DFT results

reaction Ru(C6H6)(chd)* → Ru(chd)* + C6H6* on Ru(0001) precovered with 7.5 CO per nm², 1.59 nm² cell, chd: 1,3-cyclohexadiene by r²SCAN+rVV10//rev-vdW-DF2 (remark: the same calculation in rev-vdW-DF2 missed its lab check on clean surfaces' barriers; the path may rise further; any barrier to entering the layer is left out; only an estimate, as no saddle converged) => apparent activation barrier, referenced to the gas-phase reactant -1.44 eV
MoO2I2* → MoO2I* + I* on Mo(110) already carrying 14.3 × 10¹⁴ Al adatoms/cm², cell cross-section 1.12 nm^2 by optB88-vdW//rev-vdW-DF2 (remark: the same calculation in rev-vdW-DF2 missed its lab check on clean surfaces' barriers) => apparent activation barrier, referenced to the gas-phase reactant -3.95 eV, ΔETS relative to the clean surface (gas-phase reference for both) 1.90 eV
the reaction Rh(acac)(CO)2* → Rh(acac)(CO)* + CO* on Rh(211) precovered with 7.9 O per nm², 1.78 nm² cell, acac: acetylacetonate by optB88-vdW//rev-vdW-DF2 (remark: the same calculation in rev-vdW-DF2 missed its lab check on clean surfaces' barriers) => apparent activation barrier, referenced to the gas-phase reactant -0.79 eV
IrF6* → IrF5* + F* on Ir(211) already carrying 3.7 × 10¹⁴ Al adatoms/cm², cell cross-section 1.09 nm^2 by RPBE//rev-vdW-DF2 (remark: the surface itself rearranges; the top lies below the separated reactants or products) => apparent activation barrier, referenced to the gas-phase reactant -4.20 eV